DFT results

| formula | space group | system | method | result |
|---|---|---|---|---|
| O$_4$SiTi | #65 | Ag$_{Si}$, on 1 of 4 sublattice sites | PBEsol | cell length a 6.314 Å; cell length b 6.329 Å; unit-cell edge length c 2.871 Å; mean dopant-site bond length (CN = 6) 2.043 Å; per-atom volume change ΔV/V$_0$ 4.861 % |
| WMo3Se4Te4 | P3m1 | - | rev-vdW-DF2 | cell length a 3.418 Å; unit-cell edge length c 27.10 Å |
| InGaS2 | R3m | Pb substituting for Ga, 1 in 7 | PBE+D3(BJ) | cell length a 3.768 Å; unit-cell edge length c 23.86 Å; mean dopant-site bond length (CN = 4) 2.996 Å; per-atom volume change ΔV/V$_0$ 3.300 % |
| CuGaSSe | #9 | Cd$_{Cu}$, doped with 12.5% cadmium and biaxially strained by +0.75% in the (001) plane (tetragonal {001}) | PBE | cell length a 7.865 Å; cell length b 7.868 Å; unit-cell edge length c 6.795 Å; mean dopant-site bond length (CN = 4) 2.596 Å; per-atom volume change ΔV/V$_0$ 2.737 % |
| ilmenite-type AsLiO$_3$ | - | Zn$_{Li}$, Zn doping level: 12.5% | LDA | cell length a 4.864 Å; unit-cell edge length c 13.89 Å; mean dopant-site bond length (CN = 3) 1.991 Å; per-atom volume change ΔV/V$_0$ 2.509 % |
| Ge$_3$Si$_3$Sn$_2$ | #160 | - | PBEsol | cell length a 4.099 Å; unit-cell edge length c 40.32 Å |
| N$_2$VW | #25 | Sb$_{W}$, on 1 of 8 sublattice sites | PBEsol | cell length a 2.780 Å; cell length b 2.821 Å; unit-cell edge length c 4.852 Å; mean dopant-site bond length (CN = 6) 2.301 Å; per-atom volume change ΔV/V$_0$ 2.583 % |
| Si5Ge2Sn3 | R3m | P substituting for Si (site 3 of 5), 6.67% P | PBEsol | cell length a 4.119 Å; unit-cell edge length c 50.17 Å; mean dopant-site bond length (CN = 4) 2.449 Å; per-atom volume change ΔV/V$_0$ -0.175 % |
| Hf$_2$S$_3$Se$_3$Sn | - | sheet | PBE | cell length a 3.736 Å; cell length b 19.43 Å; separation of the outermost nuclei along the surface normal 3.401 Å |
| GaIn$_3$SSe$_3$ | - | sheet | r²SCAN | cell length a 3.911 Å; cell length b 6.808 Å; mean NN distance 2.543 Å; separation of the outermost nuclei along the surface normal 5.351 Å; S–neighbour distance averaged over the 3 closest atoms 2.465 Å |
| PdSe$_2$ | #205 | - | PBE | cell length a 6.269 Å |
| C$_2$SiTi | #160 | - | PBE | cell length a 3.192 Å; unit-cell edge length c 16.11 Å |